Pb$_2$SnSe$_3$ in Cmmm, No. 65 / PBEsol / a-axis lattice constant 6.065 Å / unit cell dimension b 18.12 Å / c lattice constant 6.063 Å / ρ$_{calc}$ 7.678 g/cc / mean distance to the closest neighbouring atom 3.001 Å
K$_2$IrMoO$_6$ in P4/mmm, No. 123 / PET-OMat-S (machine-learned potential) (remark: without LO-TO splitting) / highest Γ-point phonon frequency 732 cm⁻¹
Ga$_2$SeTe$_2$, 2D sheet / PBEsol / mean distance to the closest neighbouring atom 2.714 Å / z$_{max}$ − z$_{min}$ of the atomic positions 6.470 Å / a-axis lattice constant 3.814 Å / avg. NN distance at the Ga site (6 neighbors) 2.733 Å
KLaCrO$_4$ in Cmmm, No. 65, moments aligned ferromagnetically / PBE / mean density of states in a window of roughly ±0.4 eV centred on E$_F$ 0.365 states/eV per atom / spin polarisation in the vicinity of the Fermi level 99.06 % / largest local spin magnetic moment μ$_{spin}$ 2.253 Bohr magnetons